Calculated properties

At the r²SCAN+rVV10 level, a free-standing (011) film of 12 cation layers cut from polar orthorhombic (Pca21) Hf0.5Zr0.5O2 (polar axis c, Hf and Zr in alternate planes, with 3 H2O taken up on each face and 1 × (H⁺ taken off on the positive face and H⁺ added on the negative face) per 37 Å² cell) (remark: not checked against measurements) shows a mean distance from OH to its 3 neighboring cations at the surface with positive polarization charge of 2.26 Å and an average Bader charge of OH coordinated to 3 cations on the positively polarized surface of -0.69 e.